Simulation summary

Yb2Pd6In13 intermetallic (C2/m) | DFT-r2SCAN | occupation n_5s per In atom 1.0 | normalized first moment of the occupied In 5s projected density of states about EF -5.85 eV | occupation n_5p per In atom 2.0 | normalized first moment of the occupied In 5p projected density of states about EF -3.43 eV
HfFe4Ni15 intermetallic (P4/mmm) | DFT-r2SCAN | average Bader volume of Hf 11.7 Å³ | average Bader volume of Fe 10.2 Å³ | average Bader volume of Ni 11.5 Å³
Li2RbSbI6 (R-3) | r2SCAN shifted to the HSE06 gap+SOC | n⊥c (λ = 589 nm) 2.41 | index of refraction along c at a wavelength of 589 nm 2.29
ErCdGa intermetallic (P-62m) | DFT-r2SCAN | lightness in the CIE L*a*b* color space 79 | a* value 1 | CIE b* -3 | CIE 1976 a,b chroma 3
Rh2Ta9S6 (rhodium tantalum sulfide) (P-62m) | DFT-r2SCAN | electronic density of states N(EF) with SO coupling 0.39 per eV per atom | spin-orbit-corrected cohesive energy E_coh 6.46 eV atom⁻¹
C18H24CuN6O6 (P-1) | r2SCAN+rVV10 | valence band effective density of states Nv at room temperature 6.6e+20 cm^-3 | valence-band separation Ev1 − Ev2 within the VBM spin channel 0.37 eV | depth of the opposite-spin valence-band top below the VBM 0.36 eV
Ce5SmN6 (cerium samarium nitride) (C2/m) | DFT-r2SCAN | density of states at the Fermi level 0.87 per eV per atom
Ba2MgIn3 intermetallic (Fmmm) | DFT-r2SCAN | average Bader volume of Ba 30.6 Å³ | average Bader volume of Mg 15.5 Å³ | average Bader volume of In 43.1 Å³
RbK2GdAs2O8 (P-3m1) | DFT-r2SCAN | opposite-spin valence band edge below the VBM 0.07 eV | opposite-spin conduction band edge above the CBM 0.10 eV
CaZr2Zn6 intermetallic (P6/mmm) | DFT-r2SCAN | real part ε1 of the complex permittivity for 633 nm light -5.3 | imaginary relative permittivity (2nk) at 633 nm 15
Sn2VF6 (tin vanadium fluoride) (C2/m) | r2SCAN+U+rVV10 | net spin moment 0.00 μB per atom
Cs4H5Se3O16As (P21) | DFT-r2SCAN | r²SCAN energy gap without spin-orbit interaction 4.59 eV
KTl3Se2O6 (C2/m) | DFT-r2SCAN | dNN(Se–O) 1.69 angstrom | dNN(K–O) 2.64 angstrom | dNN(Tl–O) 2.64 angstrom
Rb4Np3PuS8 (rubidium neptunium plutonium sulfide) (R-3m) | r2SCAN+rVV10 | absolute local spin moment on Np including SOC 3.48 μB | absolute local spin moment on Pu including SOC 4.61 μB | total spin mag. moment incl. SO coupling 8.73 μB per formula unit
Ag2PbO2 (silver lead oxide) (C2/c) | DFT-r2SCAN | bulk modulus B 48 GPa
TaIrAl2 intermetallic (P4/mmm), Mössbauer signal from 193Ir nuclei | DFT-r2SCAN | δIS (Ir, rel. to Ir metal) -0.11 mm/s
Y4NiAl (F-43m) | DFT-r2SCAN | lightness in the CIE L*a*b* color space 79 | a* value -2 | CIE b* -1 | CIE 1976 a,b chroma 3
LuNb6Cl18 (lutetium niobium chloride) (R-3) | r2SCAN+rVV10 | band gap pressure coefficient -13.6 meV/GPa | computed band gap volume deformation potential 0.31 eV | computed change in the smallest direct energy gap per unit volumetric strain 0.05 eV | bulk modulus 23.0 GPa
IrSnP (iridium tin phosphide) (P21/c) | DFT-HSE06 | computed energy gap including spin-orbit interaction 0.00 eV
Gd3CoAlS7 (gadolinium cobalt aluminum sulfide) (P63) | DFT-r2SCAN | B/G 1.81 | longitudinal elastic wave velocity (vl) 4.66 km s⁻¹ | transverse speed of sound 2.63 km s⁻¹ | average sound velocity 2.93 km s⁻¹ | Debye temp. 317 K | κph,min 0.73 W m⁻¹ K⁻¹
BaCuSe2O6 (P21/c) | DFT-r2SCAN | band gap pressure coefficient 17.3 meV/GPa | computed band gap volume deformation potential -0.66 eV | computed change in the smallest direct energy gap per unit volumetric strain 1.54 eV | d ln μ/d ln V of the magnetic moment μ 0.02 | bulk modulus 38.0 GPa
B1 PbS | r2SCAN+rVV10 | computed bandgap energy 0.58 eV; vs observed: band gap = 0.4 eV (298 K)
YAlTe3 (yttrium aluminum telluride) (Ama2) | r2SCAN+rVV10 | in-plane effective electron mass m*e,∥ 0.33 m₀ | m*_DOS (electrons) 1.0 m₀ | NC (300 K) 2.6e+19 cm^-3 | ΔE to next CB 0.14 eV | hole eff. mass 0.47 m₀ | hole eff. mass (in-plane) 0.33 m₀
YMg4 intermetallic (I4/m) | DFT-r2SCAN | average volume per atom 24.6 Å³ per atom
LaCuAl (P21/c) | DFT-r2SCAN | heat of formation -0.37 eV atom⁻¹
Mn5Zn4Te3O18 (C2/c) | DFT-HSE06 | highest Mn on-site moment magnitude within atom-centered spheres 4.12 μB
Ni5Rh4Cu intermetallic (C2/m) | DFT-r2SCAN | occupation n_3d per Ni atom 8.7 | normalized first moment of the occupied Ni 3d projected density of states about EF -2.22 eV | occupation n_4d per Rh atom 8.3 | normalized first moment of the occupied Rh 4d projected density of states about EF -2.95 eV | occupation n_3d per Cu atom 9.7 | normalized first moment of the occupied Cu 3d projected density of states about EF -2.93 eV
Sr2Pd3AlSn4 intermetallic (P-4m2) | DFT-r2SCAN | average volume per atom 23.5 Å³ per atom
Tl6PbCl8 (R-3) | r2SCAN+rVV10 | convex hull distance ΔE_hull 42 meV atom⁻¹ | cohesive energy 3.07 eV atom⁻¹ | mass per unit volume 6.07 g/cm^3 | formation energy with SOC -1.135 eV atom⁻¹
KTlAg2Cl6 (potassium thallium silver chloride) (R3) | r2SCAN+rVV10 | EFG tensor eigenvalue Vzz for K 0.84 ×10²¹ V/m² | (Vxx − Vyy)/Vzz at the K site 0.00 | absolute value of eQV_zz/h at the potassium nucleus 1.22 MHz | highest K NQR frequency 0.611 MHz | EFG tensor eigenvalue Vzz for Tl -0.56 ×10²¹ V/m² | (Vxx − Vyy)/Vzz at the Tl site 0.00
CsCl-type TlLa (Pm-3m) | DFT-r2SCAN | shear modulus 17.5 GPa | E 47.1 GPa | Poisson's coefficient ν 0.35 | mass per unit volume 9.06 g/cm^3 | bulk modulus 52.0 GPa | universal anisotropic index 2.6
Ag3SAt (P21) | r2SCAN+rVV10 | EFG tensor eigenvalue Vzz for S -3.36 ×10²¹ V/m² | (Vxx − Vyy)/Vzz at the S site 0.41 | absolute value of eQV_zz/h at the sulfur nucleus 5.64 MHz | highest S NQR frequency 2.90 MHz | EFG tensor eigenvalue Vzz for At -26.8 ×10²¹ V/m² | (Vxx − Vyy)/Vzz at the At site 0.10